Calculated properties

When PbCO3 in P63mc is calculated with HSE06 with spin-orbit coupling, the share of the conduction edge's spins on one axis in HSE06 is 50 %, the spin splitting at the conduction edge in HSE06 is 7 meV, the band gap with spin-orbit coupling in HSE06 is 4.02 eV, the spin splitting at the valence edge in HSE06 is 11 meV, the linear coefficient of the conduction edge's spin splitting in HSE06 is 0.23 eV Å and the overall share of the conduction edge's spins on one axis in HSE06 is 50 %. Experiment gives PbCO3 (Pnma) a band gap of 4.4 eV.